Calculated properties

evGW0@r²SCAN run on AgInGeO4 (No. 82) finished: calculated bandgap energy = 2.62 eV
PET-MAD-S 1.6 (machine-learned potential) run on Sr-Ca-Rh-Sn compound SrCaRh4Sn4 (No. 65) finished: polycrystalline transverse sound velocity = 2.020 km/s, elastic Debye temperature θ_D = 239.4 K
PBEsol+DMFT run on TiV2C2 (titanium vanadium carbide) (No. 12) finished: long-time d-shell moment in the paramagnet (maximum over sites) = 0.115 μB, instantaneous d-shell moment (maximum over sites) = 1.750 μB, ratio of the quasiparticle effective mass to the band mass = 1.183
SCAN+rVV10 run on Mg5SSeTe3 (R3m) finished: harmonic average of the effective mass of holes over crystal directions = 0.576 mₑ
PBEsol+D3 run on Cd5ZnSe4Te2 (No. 156) (remark: doubtful: it includes the strain energy of another functional's geometry) finished: heat of formation = -0.44 eV per atom
SCAN+rVV10 run on Cd2HgZnSe3S (No. 25), -2.4% biaxial strain parallel to (001) (remark: doubtful: the cell isn't fully relaxed) finished: average volume per atom = 25.5 Å3/atom
DFT (r2SCAN) run on Na2N2Cl (No. 12) finished: unit-cell edge length a = 6.680 Å, unit-cell parameter b = 3.748 Å, c-axis length = 7.229 Å, density = 2.176 g/cm3, average nearest-neighbor distance = 1.980 Å, average distance d_avg from Na to the 8 nearest atoms = 2.690 Å
DFT (r2SCAN) run on Ta-Nb-Sn compound TaNbSn (No. 107) finished: heat of formation = -0.11 eV per atom
hybrid DFT (HSE06) run on ordered Ga0.75Al0.25As (No. 25) finished: calculated minimum direct band gap = 1.700 eV; vs measured: Ga0.75Al0.25As (alloy, F-43m): band gap 1.81 eV (film, 300 K, direct, reflectivity)
DFT (PBEsol) run on Al5P2As2Sb (Imm2) finished: average volume per atom = 23.0 Å3/atom
DFT (LDA) run on Al2TeSe4 (No. 87), uniaxial strain ∥ [110]: -2% finished: energy relative to the unstrained structure = 1.381 meV per atom, uniaxial normal stress (compression negative) = -0.922 GPa
PET-OMAD-S (machine-learned potential) run on Sn3PbSi2 (Imm2) finished: heat of formation = 0.20 eV per atom